At the r²SCAN level, orthorhombic NiLa₂ (space group Cmcm) shows a principal component of the electric field gradient at the nickel site of 5.44 ×10²¹ V/m², a (Vxx − Vyy)/Vzz at the Ni site of 0.96, an absolute value of the nuclear quadrupole coupling constant of nickel of 21.3 MHz and a max. NQR freq. (Ni) of 12.2 MHz.
According to r²SCAN, monoclinic Au₆Pd₂Sc (space group C2/m) has a principal component of the electric field gradient at the scandium site of 0.81 ×10²¹ V/m², a (Vxx − Vyy)/Vzz at the Sc site of 0.61, an absolute value of the nuclear quadrupole coupling constant of scandium of 4.29 MHz, a max. NQR freq. (Sc) of 0.883 MHz, a principal component of the electric field gradient at the palladium site of -4.17 ×10²¹ V/m² and a (Vxx − Vyy)/Vzz at the Pd site of 0.21.